formula	case	functional	remark	quadrupole coupling C_Q of ⁶⁷Zn [MHz]	field-gradient asymmetry η
amorphous InGaZnO4 of low density (5.53 g/cm³)	Zn atom (bonded to 5 O; 2.70 Å from the defect) at interstitial H (charge +1; as a hydroxyl; nearest metals Ga at 2.3 Å, Zn at 2.6 Å, Zn at 2.7 Å, Ga at 2.9 Å and In at 3.1 Å)	DFT-r2SCAN	such values missed their lab check; a learned potential made the glass	-27.9	0.70